Computed values

gaseous LaF3 | PBE0-D3(BJ) | permanent dipole moment: 3.73 D | HOMO level: -9.97 eV | computed frontier orbital energy gap: 8.17 eV | zero-point energy (ZPE): 11.1 kJ mol⁻¹ | standard absolute molar entropy, 298 K: 324 J/(mol K) | harmonic wavenumber of the strongest infrared band: 504 cm^-1
gaseous RuO2H2, name: dihydridodioxoruthenium | ωB97M-V without VV10//ωB97X-D3(BJ) | permanent dipole moment: 0.86 D